Within PBEsol+DMFT, Pd3Cu (Pmmm, No. 47) is found to have a calculated band gap of 0.00 eV.
Within B1WC, SrPtF (R-3m, No. 166) is found to have a calculated band gap of 0.61 eV.